{"compound": "CrNi2Ga", "space_group": "Pm-3m, #221", "method": "PBEsol", "remark": "not the ground state", "volume [Å³/atom]": 12}
{"compound": "Cu9ZnGa2", "space_group": "P4/mmm, #123", "method": "PET-OMat-S (machine-learned potential)", "formation energy [eV/atom]": -0.1}
{"compound": "Fe2Ni5Pd5", "space_group": "Pmmm", "system": "Pmmm order with 67% unlike pairs", "method": "PBEsol+DMFT", "theoretical band gap [eV]": 0.0}
{"compound": "InAl2GaN3As", "space_group": "Pm", "method": "r2SCAN", "density of states within about 0.2 eV of the Fermi level [states/eV per atom]": 0.043}
{"compound": "PtCoAl", "space_group": "P63/mmc", "method": "MACE-MPA-0 (machine-learned potential)", "volume [Å³/atom]": 13}
{"compound": "CsInVCl6", "space_group": "P312", "system": "spins up-down-up-down", "method": "PBEsol", "largest spin moment on one atom [μB]": 2.458, "energy relative to the parallel start [meV per V atom]": 0.002}
{"compound": "ZnAl4Sb4S", "space_group": "R3m, #160", "method": "PBEsol", "formation energy [eV/atom]": -0.2}
{"compound": "W6PtNi", "space_group": "P4/mmm, #123", "method": "r2SCAN", "density of states within about 0.2 eV of the Fermi level [states/eV per atom]": 0.730}